- InSiTe3 (P-31m, no. 162), [1-100] axis strained uniaxially by -0.8%: HSE06+D3 lattice constant a 7.012 Å, lattice constant c 7.310 Å, density 5.581 g/cm³, mean distance to the nearest neighbour 2.557 Å, shortest distance from In to its first shell of neighbours 2.986 Å, longest distance from In to its first shell of neighbours 3.004 Å
- InAl3Sb2As2 (Cm, no. 8), -0.8% (010) biaxial strain: r²SCAN lattice constant a 14.07 Å, lattice constant b 4.276 Å, lattice constant c 7.306 Å, density 4.518 g/cm³, mean distance to the nearest neighbour 2.545 Å, shortest distance from Sb to its first shell of neighbours 2.589 Å